Calculated properties

[AM05] orthorhombic LaAuCuGa2 (Cmme, No. 67), Zn atom occupying an Au lattice site, sublattice concentration 1/6: DOS near EF (about ±0.4 eV) = 0.533 states/eV per atom
[r²SCAN] tetragonal Co6HfZr2Si6 (I4/mmm, No. 139): DOS near EF (about ±0.4 eV) = 0.485 states/eV per atom
[r2SCAN+SOC] monoclinic Zr2Ti6Si7Ge (Cm, No. 8), neutral Si vacancy (site 4 of 5), supercell of 32 atoms: DOS near EF (about ±0.4 eV) = 0.488 states/eV per atom
[r²SCAN] orthorhombic Zr2Ti3CrN6 (Amm2, No. 38), neutral N vacancy (site 5 of 6), supercell of 24 atoms: DOS near EF (about ±0.4 eV) = 0.379 states/eV per atom, spin polarisation near the Fermi level = -2.68 %, total spin magnetic moment of the cell = 5.812 Bohr magnetons, largest atomic spin magnetic moment = 3.144 Bohr magnetons
[vdW-DF3-opt2] monoclinic Mo3Ge4Si2 (C2/m, No. 12): DOS near EF (about ±0.4 eV) = 0.207 states/eV per atom
[GGA-PBEsol] tetragonal SrZn2Al6 (P4/mmm, No. 123), neutral Sr vacancy, supercell of 36 atoms: DOS near EF (about ±0.4 eV) = 0.423 states/eV per atom
[vdW-DF-C09] tetragonal Nb5Cu4Si4 (I4/m, No. 87), Pb atom occupying a Si lattice site, sublattice concentration 1/12: DOS near EF (about ±0.4 eV) = 0.354 states/eV per atom
[GGA-PBEsol] cubic Pt3Al, Pd atom occupying an Al lattice site, doped with 25% palladium: DOS near EF (about ±0.4 eV) = 0.811 states/eV per atom
[r²SCAN] tetragonal nickel aluminum oxide (I41/amd, No. 141), Zr atom occupying a Ni lattice site, sublattice concentration 1/4 (remark: doubtful: the cells may be in different spin or electronic states, so their differences needn't come from the stated change): DOS near EF (about ±0.4 eV) = 0.007 states/eV per atom, largest atomic spin magnetic moment = 1.400 Bohr magnetons
[HSE] hexagonal LaPdGa (P-62m, No. 189), In atom occupying a Pd lattice site (next to 3 Ga and 6 La), doped with 11.1% indium: DOS near EF (about ±0.4 eV) = 0.503 states/eV per atom
[r²SCAN] monoclinic La2Sn5 (P2/m, No. 10), neutral N interstitial, supercell of 28 atoms: DOS near EF (about ±0.4 eV) = 0.474 states/eV per atom
[GGA-PBEsol] Y3Ni7Ge4 (C2/m), neutral Ni-on-Ge antisite (6-fold site), 28-atom cell: DOS near EF (about ±0.4 eV) = 0.709 states/eV per atom